{"formula": "rhombohedral Ti2V2C3", "sg": "R3m", "xc": "MACE-MPA-0 (machine-learned potential)", "VRH shear modulus G [GPa]": 42.29, "E_VRH [GPa]": 119.3, "elastic stiffness constant C11 [GPa]": 404.9, "elastic stiffness constant C12 [GPa]": 131.6, "elastic stiffness constant C13 [GPa]": 136.5, "elastic stiffness constant C33 [GPa]": 393.0}
{"formula": "rock-salt HfN", "sg": "Fm-3m", "xc": "MACE-MPA-0 (machine-learned potential)", "VRH shear modulus G [GPa]": 128.6, "E_VRH [GPa]": 335.1, "relative total energy (P63/mmc phase taken as zero) [meV atom⁻¹]": -34.75, "ν (Hill average)": 0.303, "longitudinal acoustic velocity (polycrystalline average) [km/s]": 5.758, "polycrystalline transverse sound velocity [km/s]": 3.061, "observed": "shear modulus 174 GPa (rock salt), Young's modulus 411 GPa (rock salt), Poisson's ratio 0.25 (cubic)"}